DFT results

Task: estimate the DFT (LDA) result for BaTiAs₂ (#194).
Answer: density of states within about 0.2 eV of the Fermi level 0.291 states/eV per atom

Task: estimate the DFT-PBEsol result for Ni₂Cu₂Al₃ (#107) (+1.2% biaxial strain in the (001) plane).
Answer: density of states within about 0.2 eV of the Fermi level 0.339 states/eV per atom, energy relative to the unstrained cell 1.172 meV/atom and mean in-plane stress, positive in tension 1.640 GPa

Task: estimate the DFT-r2SCAN result for LaNb₂Al₄ (#139).
Answer: density of states within about 0.2 eV of the Fermi level 0.799 states/eV per atom, shear modulus (Hill average) 58.32 GPa, Young's modulus (Hill average) 147.6 GPa, elastic constant C11 196.2 GPa, elastic constant C12 74.94 GPa and elastic constant C13 64.00 GPa

Task: estimate the DFT-r2SCAN result for beta-Nb₂C (-3% uniaxial strain along [11-20], other dimensions held).
Answer: density of states within about 0.2 eV of the Fermi level 0.406 states/eV per atom, energy relative to the unstrained cell 17.62 meV/atom and uniaxial stress, positive in tension -13.43 GPa

Task: estimate the DFT-r2SCAN result for AlWTiHf2N5 (Imm2).
Answer: density of states within about 0.2 eV of the Fermi level 0.369 states/eV per atom

Task: estimate the HSEsol result for TiRu₅Al₄ (#123) (at 10 GPa).
Answer: density of states within about 0.2 eV of the Fermi level 0.427 states/eV per atom

Q: What does DFT-r2SCAN give for Mg₃Y₄Ga (#123) (+4.5% biaxial strain in the (001) plane)?
A: The density of states within about 0.2 eV of the Fermi level is 0.931 states/eV per atom, the energy relative to the unstrained cell is 21.00 meV/atom and the mean in-plane stress, positive in tension is 2.783 GPa.

Task: estimate the r2SCAN+rVV10 result for α-TiPt (+4.5% uniaxial strain along [010]).
Answer: density of states within about 0.2 eV of the Fermi level 1.018 states/eV per atom, mean Fermi velocity 2.856 10⁵ m/s, energy relative to the unstrained cell 27.09 meV/atom and uniaxial stress, positive in tension 11.38 GPa